First-principles data

delafossite CuRhO2, (10-10) surface plane, thickness t = 3.6 Å by PW91 => surface energy 1.15 J/m2
B20 AlPt (P213), (001) surface, 9.7 Å film by DFT-PBEsol => surface energy 1.65 J/m2
RuCo3Ni2 (Pmmm), (110) surface plane, thickness t = 6.1 Å by DFT-r2SCAN (remark: doubtful: it includes the strain energy of another functional's geometry) => surface energy 2.17 J/m2
Fe5CoNi2 (Cmm2), (010) surface plane, thickness t = 3.8 Å by DFT-PBEsol => surface energy 2.64 J/m2
Ge7C (P3m1), (11-20) surface plane, thickness t = 7.6 Å by DFT-r2SCAN (remark: doubtful: it includes the strain energy of another functional's geometry) => surface energy 0.64 J/m2
MoAg (P21/m), (010) surface plane, thickness t = 10.2 Å by MACE-MPA-0 (machine-learned potential) => surface energy 1.58 J/m2
C11b Cr2Al (I4/mmm), (100) surface, 7.3 Å film by DFT-r2SCAN (remark: doubtful) => surface energy 3.04 J/m2
In2AlP2As (P3m1), (11-20) surface plane, thickness t = 8.2 Å by DFT (LDA) (remark: doubtful: it includes the strain energy of another functional's geometry) => surface energy 0.74 J/m2
NiFe (R-3m), (11-20) surface, 8.8 Å film by DFT-PBE => surface energy 2.22 J/m2
LiCoF4 (P21/c), (010) surface, 7.2 Å film by WC (remark: not the ground state; doubtful: it includes the strain energy of another functional's geometry) => surface energy 0.47 J/m2
Heusler Co2MnSi, (110) surface plane, thickness t = 5.9 Å by DFT-r2SCAN (remark: doubtful: it includes the strain energy of another functional's geometry) => surface energy 2.51 J/m2
Fe2TeO6 (P42/mnm), (001) surface plane, thickness t = 13.4 Å by DFT-PBE (remark: not the ground state) => surface energy 0.87 J/m2
ScHf3 (P63/mmc), (0001) surface plane, thickness t = 5.0 Å by PET-OMAD-S (machine-learned potential) => surface energy 1.42 J/m2
Ru2CoCuAl2 (Cmmm), (100) surface plane, thickness t = 6.2 Å by DFT-PBE => surface energy 2.15 J/m2
rock-salt ZrC (Fm-3m), (001) surface, 18.7 Å film by DFT-PBEsol => surface energy 1.81 J/m2 [experimental value: ZrC (Fm-3m): mean surface energy = 0.9 J/m²]
Ti2CN (Pmmn), (001) surface plane, thickness t = 12.0 Å by DFT-PBE (remark: doubtful: it includes the strain energy of another functional's geometry) => surface energy 3.74 J/m2
1T-NiTe2 (P-3m1), (10-10) surface, 9.9 Å film by PET-OMat-S (machine-learned potential) => surface energy 0.38 J/m2
TiGeSi (C2/c), (001) surface plane, thickness t = 6.5 Å by DFT-PBEsol => surface energy 1.93 J/m2
Hf2Zr3C2N3 (Immm), (010) surface plane, thickness t = 4.6 Å by DFT-PBE (remark: doubtful: it includes the strain energy of another functional's geometry) => surface energy 1.67 J/m2
LiSi2N3 (Cmc21), (110) surface plane, thickness t = 13.8 Å by DFT-PBE => surface energy 1.63 J/m2
BaSe2 (C2/c), (010) surface, 9.6 Å film by DFT-PBE (remark: doubtful: it includes the strain energy of another functional's geometry) => surface energy 0.58 J/m2
PtAgCu2 (Pmm2), (110) surface plane, thickness t = 8.8 Å by PET-OMAD-S (machine-learned potential) => surface energy 1.36 J/m2
monoclinic WP2, (100) surface plane, thickness t = 7.4 Å by DFT-r2SCAN (remark: doubtful: it includes the strain energy of another functional's geometry) => surface energy 1.66 J/m2
LiCd (Fd-3m), (311) surface plane, thickness t = 7.8 Å by PET-OMAD-S (machine-learned potential) => surface energy 0.80 J/m2
alpha-PbO2-type GeO2, (100) surface plane, thickness t = 6.5 Å by DFT-PBEsol => surface energy 1.63 J/m2
Cu3Ga (P63/mmc), (0001) surface plane, thickness t = 8.5 Å by PET-OMAD-S (machine-learned potential) => surface energy 1.27 J/m2
MoRu (P-6m2), (11-20) surface plane, thickness t = 8.2 Å by PET-OMAD-S (machine-learned potential) => surface energy 2.89 J/m2
CaMgSi (Pnma), (001) surface plane, thickness t = 16.5 Å by DFT (LDA) (remark: doubtful: it includes the strain energy of another functional's geometry) => surface energy 1.00 J/m2
Ge2STe (Cm), (010) surface plane, thickness t = 8.1 Å by MS2 (remark: doubtful: it includes the strain energy of another functional's geometry) => surface energy 0.29 J/m2
Pb2STe (R-3m), (11-20) surface, 8.7 Å film by MACE-MPA-0 (machine-learned potential) => surface energy 0.18 J/m2
WGeSi (I4mm), (110) surface plane, thickness t = 9.2 Å by DFT-PBE (remark: doubtful: it includes the strain energy of another functional's geometry) => surface energy 1.91 J/m2
alpha-Al2O3, (0001) surface plane, thickness t = 6.6 Å by PW91 (remark: doubtful: it includes the strain energy of another functional's geometry) => surface energy 1.51 J/m2 [experimental value: Al2O3 (R-3c): mean surface energy = 1 J/m² (from equilibrium with liquid nickel, sessile drop)]